compound  symmetry  system  theory  density of states within about 0.2 eV of the Fermi level [states/eV per atom]
(11-20) Sn4InCu2Au surface  No. 164  10.8-Å-thick slab  HSE03  0.375
Au4Sc  No. 87  -  OFR2  0.286
Sc2InSe  P63/mmc  (11-20) surface, 5.4 Å film  BEEF-vdW  1.002
MgYAuAg  -  (110) film, about 7 Å thick, with In for the outermost Ag  HSEsol  0.474